When the (11-20) surface of YScPd2Ga2 (P-3m1) (8.8 Å film) is calculated with MS1, the electron work function is 4.06 eV.
When the (110) surface of FeIr2Ni8 (C2/m) (6.8 Å film) is calculated with DFT-PBEsol, the electron work function is 4.95 eV.